First-principles data

Q: What does hybrid DFT (HSE06) give for a near-interface Si vacancy at nitrided SiO₂ on the polar faces of 4H-SiC (3.8 Å into the 4H-SiC from interface 2, the C face, (000-1), of 4H-SiC against nitrided SiO2, at a site bonded to 4 C) (remark: one site in one model; a metastable level; the defect moves or rebonds away from this site; this method missed its lab check)?
A: The 0/-1 CTL referenced to the 4H-SiC VBM is 1.98 eV, the E_C − E(0/-1) for 4H-SiC is 1.15 eV, the (0/-1) charge transition level above the a-SiO₂ VBM is 4.29 eV and the energy from the 0/-1 transition level up to the amorphous SiO₂ CBM is 3.18 eV.